Simulation summary

The (10-11) surface of Zr5AlSb3 in P63/mcm (ending in Zr over Al and, on the other side, ending in Sb over Zr) was studied in r2SCAN, where its mean surface energy γ equals 1.52 J/m2 and its average of the principal surface stresses (mean of both faces, tension positive) equals 1.3 N/m.
Within r2SCAN, the (101) face of copper aluminum selenide Cu3AlSe4 in I-42m, #121 (Cu-terminated, with Se, Cu, Se and Al beneath and, on the other side, Se-terminated, with Cu, Se and Al beneath) is found to have a mean surface energy γ of 0.55 J/m2 and an average of the principal surface stresses (mean of both faces, tension positive) of 0.4 N/m.